LaWO4 (Cmmm), on the lattice of ScWO4 by DFT-PBEsol -> lowest optical phonon at the zone centre (negative if imaginary) -279.1 cm⁻¹
Rh4AgLi (Pmmm) by DFT-HSE06 -> lowest optical phonon at the zone centre (negative if imaginary) 74.71 cm⁻¹
CdTl4P4S (#160), at 0.5 gigapascals by DFT-r2SCAN -> lowest optical phonon at the zone centre (negative if imaginary) 25.11 cm⁻¹
Zr5Co4Cu (#123) by DFT-PBEsol -> lowest optical phonon at the zone centre (negative if imaginary) 37.55 cm⁻¹